Computed values

m-ZrO2, Ta-Y pair (TaZr–YZr), charge -1, spin 1/2, about C1 symmetry, nucleus: O with 1 Zr at 2.01 Å, 1 Ta at 2.03 Å and 1 Y at 2.29 Å, 2.03 Å from the atom with the most spin
functional: PBEsol on HSE06 geometries
isotropic ¹⁷O hyperfine coupling a: 4.68 MHz
axial ¹⁷O hyperfine coupling b (A∥ = a + 2b): -1.83 MHz
quadrupole coupling eQVzz/h of ¹⁷O: -1.52 MHz
net spin on the atom (in its Voronoi cell): 0.030 electrons

monoclinic HfO2, S-Ti pair (SO–TiHf), charge +1, spin 1/2, on the O site with 3 Hf at a mean 2.08 Å, about C1 symmetry, nucleus: O with 4 Hf at 2.15 to 2.26 Å, 2.89 Å from the atom with the most spin
functional: DD-PBE0 on HSE06 geometries
remark: this charge is never the stable one
isotropic ¹⁷O hyperfine coupling a: -11.7 MHz
axial ¹⁷O hyperfine coupling b (A∥ = a + 2b): -5.81 MHz
quadrupole coupling eQVzz/h of ¹⁷O: -0.60 MHz
net spin on the atom (in its Voronoi cell): 0.038 electrons

ZnO, N-Li pair (N_O–Li_i), charge +1, spin 1/2, about Cs symmetry, nucleus: O with 4 Zn at 1.94 to 2.01 Å, 3.24 Å from the atom with the most spin, mean of 2 alike
functional: DD-PBE0 on HSE06 geometries
isotropic ¹⁷O hyperfine coupling a: -5.05 MHz
axial ¹⁷O hyperfine coupling b (A∥ = a + 2b): -5.88 MHz
quadrupole coupling eQVzz/h of ¹⁷O: -0.69 MHz
net spin on the atom (in its Voronoi cell): 0.032 electrons

low quartz (SiO2), S-Sn pair (SO–SnSi), charge -1, spin 1/2, about C1 symmetry, nucleus: O with 1 Si at 1.57 Å and 1 Sn at 2.00 Å, 2.0 Å from the atom with the most spin
functional: r2SCAN on HSE06 geometries
remark: in a test radical the isotropic part was over 25% off the all-electron value
isotropic ¹⁷O hyperfine coupling a: -16.0 MHz
axial ¹⁷O hyperfine coupling b (A∥ = a + 2b): -1.52 MHz

alpha-Al2O3 (R-3c), La on Al's site next to Si on Al's site, charge 0, spin 1/2, about C1 symmetry, nucleus: O with 1 Si at 1.69 Å and 3 Al at 1.89 to 2.10 Å, 1.69 Å from the atom with the most spin
functional: PBEsol on HSE06 geometries
remark: this charge is never the stable one
isotropic ¹⁷O hyperfine coupling a: -55.9 MHz
axial ¹⁷O hyperfine coupling b (A∥ = a + 2b): -4.92 MHz
net spin on the atom (in its Voronoi cell): 0.032 electrons

rutile GeO2 (P42/mnm), Mn on Ge's site, charge 0, spin 3/2, about D2h symmetry, nucleus: O with 2 Ge at 1.88 Å and 1 Mn at 1.91 Å, 1.91 Å from the atom with the most spin, mean of 2 alike
functional: DD-PBE0 on HSE06 geometries
isotropic ¹⁷O hyperfine coupling a: 2.72 MHz
axial ¹⁷O hyperfine coupling b (A∥ = a + 2b): 2.22 MHz
quadrupole coupling eQVzz/h of ¹⁷O: 8.07 MHz
net spin on the atom (in its Voronoi cell): 0.000 electrons

sinoite (Si2N2O), Cr at the Si position (CrSi), charge 0, spin 1, about C1 symmetry, nucleus: O with 1 Si at 1.63 Å and 1 Cr at 1.73 Å, 1.73 Å from the atom with the most spin
functional: DD-PBE0 on HSE06 geometries
isotropic ¹⁷O hyperfine coupling a: 4.04 MHz
axial ¹⁷O hyperfine coupling b (A∥ = a + 2b): 2.20 MHz
quadrupole coupling eQVzz/h of ¹⁷O: -3.68 MHz
net spin on the atom (in its Voronoi cell): 0.013 electrons

monoclinic Ga2O3, K at the Ga position (KGa), charge +2, spin 2, on the Ga site with 4 O at a mean 1.84 Å, about C1 symmetry, nucleus: O with 3 Ga at 2.00 to 2.04 Å and 1 K at 2.26 Å, 3.79 Å from the atom with the most spin
functional: DD-PBE0 on HSE06 geometries
remark: a lower, rearranged state exists; the ground state is unsure
isotropic ¹⁷O hyperfine coupling a: -11.1 MHz
axial ¹⁷O hyperfine coupling b (A∥ = a + 2b): -31.1 MHz
quadrupole coupling eQVzz/h of ¹⁷O: -13.0 MHz
net spin on the atom (in its Voronoi cell): 0.794 electrons

rutile SnO2 (P42/mnm), Cu on Sn's site, charge 0, spin 3/2, about C2v symmetry, nucleus: O with 1 Cu at 2.08 Å and 2 Sn at 2.22 Å, 2.08 Å from the atom with the most spin
functional: r2SCAN on HSE06 geometries
remark: the ground state is unsure; in a test radical the isotropic part was over 25% off the all-electron value
isotropic ¹⁷O hyperfine coupling a: -43.0 MHz
axial ¹⁷O hyperfine coupling b (A∥ = a + 2b): -30.8 MHz

bixbyite Y2O3, Ca-Ge pair (CaY–GeY), charge +2, spin 1, on the Y site with 6 O at a mean 2.28 Å and the Y site with 6 O at a mean 2.28 Å, about C1 symmetry, nucleus: O with 2 Y at 2.24 to 2.29 Å and 1 Ca at 2.38 Å, with the most spin
functional: hybrid DFT (HSE06)
isotropic ¹⁷O hyperfine coupling a: -20.3 MHz
axial ¹⁷O hyperfine coupling b (A∥ = a + 2b): -63.0 MHz
quadrupole coupling eQVzz/h of ¹⁷O: -15.6 MHz
field-gradient asymmetry η: 0.06
net spin on the atom (in its Voronoi cell): 0.867 electrons
net s spin on the atom (in its PAW sphere): 0.011 electrons

HfZrO4 (Pc), F on O's site next to La on Zr's site, polar orthorhombic phase, Hf and Zr in alternate (001) planes, charge +1, spin 1/2, on the O site with 2 Hf and 1 Zr at a mean 2.11 Å, about C1 symmetry, nucleus: O with 1 O at 2.07 Å, 2 Hf at 2.20 to 2.33 Å and 2 Zr at 2.21 to 2.26 Å, 2.07 Å from the atom with the most spin
functional: r2SCAN on HSE06 geometries
remark: a lower, rearranged state exists; in a test radical the isotropic part was over 25% off the all-electron value
isotropic ¹⁷O hyperfine coupling a: -86.7 MHz
axial ¹⁷O hyperfine coupling b (A∥ = a + 2b): -62.7 MHz

hexagonal La2O3, Co at the La position (CoLa), charge -2, spin 1, about C1 symmetry, nucleus: O with 1 Co at 1.91 Å and 3 La at 2.39 to 2.43 Å, 1.91 Å from the atom with the most spin, mean of 2 alike
functional: DD-PBE0 on HSE06 geometries
isotropic ¹⁷O hyperfine coupling a: -1.56 MHz
axial ¹⁷O hyperfine coupling b (A∥ = a + 2b): -1.97 MHz
quadrupole coupling eQVzz/h of ¹⁷O: -2.26 MHz
net spin on the atom (in its Voronoi cell): 0.021 electrons